When Nb₈MoC₈ [P3̄1m, trigonal] is calculated with PBEsol, the calculated energy band gap is 0.00 eV.

When Y2Sb2TeI [P4/nmm] is calculated with PBE, the magnetization M is 0.00 μ_B/atom.

We ran r²SCAN+rVV10 on tetragonal bismuth(III) oxyiodide and found that its calculated minimum direct energy gap is 2.18 eV. As measured, BiOI (P4/nmm) has a smallest direct gap of 1.94 eV (298 K, optical absorption).

When BaHgSn [P6₃/mmc, hexagonal] is calculated with r²SCAN, the width of the photon-energy interval showing hyperbolic behaviour is 0.00 eV, the chroma is 10, the CIELAB L* is 73, the redness (a*) is 7, the CIELAB yellow-blue coordinate b* is 7 and the flat-surface solar absorptance is 49 %.

When Na₂Sr₂Hg [P4/mmm, tetragonal] is calculated with r²SCAN, the photon-energy span of the optically clear window above the lowest-lying plasmon mode is 0.00 eV, the width of the photon-energy interval showing hyperbolic behaviour is 0.00 eV, the chroma is 5, the CIELAB L* is 88, the redness (a*) is 1 and the CIELAB yellow-blue coordinate b* is 5.

When ZrBeZn [P6₃/mmc, hexagonal] is calculated with r²SCAN, the density is 5.98 g cm⁻³, the decomposition energy ΔE_d (compound minus competing phases) is 53 meV atom⁻¹, the atomization energy per atom is 3.91 eV atom⁻¹ and the DOS at the Fermi level is 0.55 per eV per atom.

We ran PBEsol on KOCN (potassium isocyanate) [Amm2, orthorhombic] and found that its ε_s is 4.5.

When Ga₂O₂Se [Cmc2₁, orthorhombic] is calculated with r²SCAN+D4, the calculated energy band gap is 1.52 eV.

When Pb₄MgIn₂O₈ [P1̄, triclinic] is calculated with r²SCAN, the ε_s is 17.4.

When M'-type lutetium orthotantalate is calculated with HSE06, the calculated minimum direct energy gap is 6.12 eV.

We ran r²SCAN on Cu₂ZrS₄ [P3̄m1, trigonal] and found that its density is 4.39 g cm⁻³, its decomposition energy ΔE_d (compound minus competing phases) is 29 meV atom⁻¹, its atomization energy per atom is 4.52 eV atom⁻¹ and its DOS at the Fermi level is 0.33 per eV per atom.

We ran r²SCAN, for the best-conducting or the mean polarisation on ScZrSi4 [Amm2] and found that its lowest plasmon energy (best-conducting or mean polarization) is 17.88 eV.